Calculated properties

BiCu3I6 (P-31m) by r²SCAN+rVV10 -> density 5.95 g/cm³, energy above competing phases 17 meV/atom, cohesive energy 2.67 eV/atom
hexagonal HgPbF$_6$ (P$\bar{6}$) by r²SCAN -> volume 13.4 Å³ per atom
rhombohedral Pb$_2$CaI$_6$ (R$\bar{3}$) by vdW-DF-cx -> formation energy -0.96 eV per atom
Cs2GdMn(CN)6 (Fm-3m) by r²SCAN -> formation energy -0.49 eV per atom
LiGeBO4 (I-4) by r²SCAN -> calculated least direct gap 5.85 eV
tetragonal Co$_4$CaKAs$_4$ (P4/mmm) by r²SCAN -> density 5.60 g/cm³, energy above competing phases 18 meV/atom, cohesive energy 3.80 eV/atom, states at Fermi level 0.54 per eV per atom
hexagonal Cr$_4$C$_2$SCl$_2$ (P6$_3$/mmc) by r²SCAN+rVV10 -> largest atomic moment 2.35 μB, magnetisation 0.00 T, lead of parallel spins over the best other order -299 meV per magnetic atom
tetragonal ZnLi$_2$O$_2$ (I4/mmm), non-spin-polarized by r²SCAN -> calculated least direct gap 2.37 eV
monoclinic GeSbSe$_2$I (C2/m) by optB86b-vdW (remark: the crystal is unstable) -> energy to give off solid I 0.42 eV per I atom
Eu2AlTaO6 (Fm-3m) by r²SCAN -> density 8.59 g/cm³, energy above competing phases -31 meV/atom, cohesive energy 6.63 eV/atom
trigonal MnLiTe$_2$ (P3m1) by r²SCAN (remark: the magnetic order is undecided) -> net magnetic moment 1.03 μB per atom
rhombohedral ordered FeSe$_{0.5}$S$_{1.5}$ (R$\bar{3}$) by HSE -> calculated least direct gap 1.84 eV
monoclinic PaGaSr$_2$O$_6$ (P2$_1$/c) by r²SCAN -> density 6.90 g/cm³, energy above competing phases 29 meV/atom, cohesive energy 6.17 eV/atom
TiRbF₅ (P6₃/m) by r²SCAN+U -> formation energy -3.51 eV per atom
Na3TmPb2Bi2 (Fmmm) by GGA-PBE -> volume 28.4 Å³ per atom
O'3-NaNiO2 (C2/m) by r²SCAN -> share of O p in the valence edge 60 %